DFT results

With GLLB-SC, we obtain for HgZnS2 in P3m1 a calculated minimum direct band gap of 1.089 eV. Calculations on Al7N2P3As2 in Cm, #8 (at a pressure of 6 GPa) with HSE06@PBE yield a calculated minimum direct band gap of 1.604 eV.